Simulation summary

Hf3Ni2Si3 (Cmcm), neutral Hf interstitial, 48-atom cell, from the pure elements by DFT (LDA) => E_form 4.12 eV
PdPtTe2 (P21/m), (010) surface, 8.0 Å film by rev-vdW-DF2 => density of states within about 0.2 eV of the Fermi energy 0.528 states/eV per atom
Ga2AlPAs2 (P3m1), (11-20) surface, 8.0 Å film by DFT-PBE => computed direct gap Eg,dir 1.522 eV
Cd1 S2 Zn1(11-20) slab (No. 156), 7.9 Å film by HSE06@PBE => EA 3.66 eV
As2 Fe2 Rb1(101) slab (No. 139), 7.2 Å film by CHGNet 0.3.0 (machine-learned potential) => specific surface energy 0.46 J m⁻²
Al1 As1 In2 Sb2 (No. 156), neutral hydrogen in an interstitial position (H_{i}), under +2% of biaxial strain in the (0001) plane (on the ordered crystal's own axes), 24-atom cell, from the pure elements by WC (remark: doubtful: it includes the strain energy of another functional's geometry) => E_form 1.01 eV
P1 Ru1, (100) film, about 8 Å thick, with As for the outermost P by DFT-PBEsol => work function 4.68 eV
Ti2C (Fd-3m) by MACE-MPA-0 (machine-learned potential) => average volume per atom 13.3 Å³ per atom